{"compound": "Ge₂STe", "space_group": "Cm", "system": "(001) biaxial strain, ε = +1%", "method": "PBE", "calculated direct gap E_g,dir [eV]": 0.637}